Computed values

formula & symmetry & system & method & remark & bond distance r_Ge–Te (bond with the largest elongation, ε$_{biaxial}$ = 6%) [Å] & bond distance r_Ge–Te (bond with the largest elongation, ε$_{biaxial}$ = 8%) [Å] & bond distance r_Ge–Te (bond with the largest elongation, ε$_{biaxial}$ = 10%) [Å] & bond distance r_Ge–Te (bond with the largest elongation, ε$_{biaxial}$ = 12%) [Å] & bond distance r_Ge–Te (bond with the largest elongation, ε$_{biaxial}$ = 14%) [Å] & bond distance r_Ge–Te (bond with the largest elongation, ε$_{biaxial}$ = 16%) [Å] \\
\hline
GeTe & R3m & polar rhombohedral structure, in biaxial tension in (10-10), equal strains in the plane, free along its normal & r2SCAN & past the first instability in r2SCAN & 3.528 & 3.597 & 3.666 & 3.735 & 3.805 & 3.878 \\